First-principles data

Cd₂ZnSTe₂ (Imm2, no. 44), -2% biaxial strain in the (001) plane | PET-OMat-S+D3(BJ) (machine-learned potential) | average volume per atom: 28.7 Å³ per atom
ordered InP₀.₅As₀.₅ (P4̄m2, no. 115), -1.2% biaxial strain in the (001) plane | GFN1-xTB (tight binding) (remark: without LO-TO splitting) | ω_max(Γ): 331 cm⁻¹
InGa2P3 (P3m1), on the lattice of InGa2As3 | PBEsol | average nearest-neighbor distance: 2.472 Å | average P-site bond length (4 nearest neighbors): 2.518 Å
PbHfO₂S (P4/mmm, no. 123), at 3 GPa | LDA | average volume per atom: 16.3 Å³ per atom
FePtNi2 (Pmma) | PBEsol | cell parameter a: 5.235 Å | lattice parameter b: 3.544 Å | c-axis length: 5.158 Å | density: 12.78 g/cm3 | average nearest-neighbor distance: 2.465 Å | shortest center-to-vertex distance in the Fe coordination polyhedron: 2.391 Å
GeSb2Te4, sheet | LDA (remark: doubtful) | E_vac − E_VBM: 4.69 eV
Mo₂Ni (Fm3̄m, no. 225), at 3 GPa | LDA | average volume per atom: 14.8 Å³ per atom
alpha-Ti₃AlC₂, +1.5% biaxial strain in the (0001) plane, other dimensions held | PET-OMat-S (machine-learned potential) | E_strain: 6.917 meV/atom | mean in-plane stress (negative in compression): 5.620 GPa